Ga3AlAu4Zr4 [P-43m] ([001] axis strained uniaxially by +3%) was studied in r2SCAN+SOC, where its atomic volume equals 21 Å³ per atom.

SnH2Br2 [C2/c] was studied in rVV10, where its atomic volume equals 22 Å³ per atom.